Simulation summary

We ran HSE06 on r2SCAN geometries on an O atom (bonded to 1 In, 1 Ga and 1 Zn; 3.18 Å from the defect) at interstitial H (charge +1; as a hydroxyl; nearest metals Zn at 2.5 Å, Ga at 2.6 Å, In at 2.6 Å, Zn at 2.9 Å and In at 3.1 Å) in amorphous InGaZnO4 (cooled at 270 K/ps) (remark: such values missed their lab check; a learned potential made the glass) and found that its quadrupole coupling C_Q of ¹⁷O is 5.41 MHz.